Computed values

| Formula | Case | Method | min. d(Zr–Co), adsorbate Zr to surface Co [angstrom] | min. d(N–Si), adsorbate N to surface Si [angstrom] | Largest change in Zr–N bond distance upon adsorption [angstrom] | Largest change in C–N bond distance upon adsorption [angstrom] | Largest change in C–H bond distance upon adsorption [angstrom] |
|---|---|---|---|---|---|---|---|
| Zr(NEtMe)4 adsorbed on bare CoSi2(111), ending in a Si-Co-Si trilayer | 0.91 intact molecules per nm² | r²SCAN+rVV10 | 3.23 | 1.87 | 0.264 | 0.048 | -0.016 |